Computed values

Crystal; Symmetry; Method; Lowest optical-branch frequency at the BZ center (negative for an imaginary mode) [1/cm]
Ba3Au2Cu2As4; P-3m1; r2SCAN; 18.37